First-principles data

Calculations on AlAgSr₂ [P2₁/m] with PET-OMat-S (machine-learned potential) (remark: doubtful: it relaxed to a cell whose proportions differ from the given one's by over 8%) yield a bulk modulus of 27 GPa. With DFT-HSE06, we obtain for La₈Sb₃As₂S₃ [C2/m] a bulk modulus of 67 GPa. Calculations on HgScCsF₆ [P312] with SevenNet-0+D3(BJ) (machine-learned potential) yield a bulk modulus of 24 GPa. With r²SCAN+D3(BJ), we obtain for TaHf₃S₂Te₆ [P2/m] a bulk modulus of 28 GPa. With PET-MAD-S 1.6 (machine-learned potential), we obtain for CuAuPtTi [I4̄m2] a bulk modulus of 171 GPa. Calculations on Al₅IrFe₄ [P4/mmm] with DFT-PBEsol yield a bulk modulus of 201 GPa. With PET-OMat-S (machine-learned potential), we obtain for ordered Ga₀.₅Al₀.₅Sb [Pmn2₁] a bulk modulus of 46 GPa. With SevenNet-0 (machine-learned potential), we obtain for Ni₂Pd₃Fe₃Mn₂ [P4mm] (remark: not the ground state; doubtful: it relaxed to a cell whose proportions differ from the given one's by over 8%) a bulk modulus of 135 GPa. Calculations on PtFe₅ [R3̄m] with EAM (force field) (remark: not the ground state) yield a bulk modulus of 130 GPa. Calculations on ZnAu₁₁Ba [C2/m] with DFT-PBEsol yield a bulk modulus of 125 GPa. With MACE-MPA-0 (machine-learned potential), we obtain for Al₂Ga₅InN₄P₄ [P1] a bulk modulus of 91 GPa. With PET-OMat-S (machine-learned potential), we obtain for Al₆Ag₂AsP₃Te₄ [Fmm2] a bulk modulus of 56 GPa. With DFT-PBEsol, we obtain for InZn₆Sr₂ [P3̄m1] a bulk modulus of 52 GPa. Calculations on TiZr₂Si₂ [P4/mbm] with PET-OMAD-S (machine-learned potential) yield a bulk modulus of 129 GPa. With DFT-r2SCAN, we obtain for NiCo₂Ru₃ [P3m1] a bulk modulus of 261 GPa. With DFT-PBEsol, we obtain for InScS₂ [P6₃/mmc] a bulk modulus of 54 GPa. With DFT-PBEsol, we obtain for In₃Rh₂ [P3̄m1] a bulk modulus of 132 GPa. With DFT-PBEsol, we obtain for Al₃PtHf₃Ge₂ [P6̄2m] a bulk modulus of 140 GPa. Calculations on Rh₅LuLaB₄ [Fmm2] with DFT-PBEsol yield a bulk modulus of 198 GPa. Calculations on ZnIrMnTi [F4̄3m] with MACE-MPA-0 (machine-learned potential) yield a bulk modulus of 172 GPa. Calculations on In₂K₂I₅Br [P1] with PET-OMAD-S+D3(BJ) (machine-learned potential) yield a bulk modulus of 17 GPa. Calculations on SrPtZn [Pnma] with DFT-PBEsol yield a bulk modulus of 76 GPa. With AM05, we obtain for Ba2SO [P-4m2] a bulk modulus of 40 GPa. With MACE-MPA-0 (machine-learned potential), we obtain for PdNiCo₆Fe [Cm] a bulk modulus of 178 GPa. Calculations on Al₂Ga₃P₂As₃ [C2] with PET-OMat-S+D3(BJ) (machine-learned potential) yield a bulk modulus of 75 GPa. With SevenNet-l3i5 (machine-learned potential), we obtain for LaCo2Zn5 [Immm] a bulk modulus of 87 GPa. Calculations on Co₆TaZrSc₄ [I4/mmm] with DFT-r2SCAN yield a bulk modulus of 123 GPa. With DFT-r2SCAN, we obtain for Mg2CdHgTe4 [I-4] a bulk modulus of 39 GPa. With DFT-PBEsol, we obtain for Sc4PdGa3 [P4/mmm] a bulk modulus of 93 GPa. With rVV10, we obtain for CdPSe₂S [C2/m] a bulk modulus of 30 GPa. With MACE-MPA-0 (machine-learned potential), we obtain for CdAl₂Ga₆Pd₆ [R3̄] a bulk modulus of 101 GPa. With SevenNet-l3i5 (machine-learned potential), we obtain for CuIrS₃ [C2/m] a bulk modulus of 121 GPa.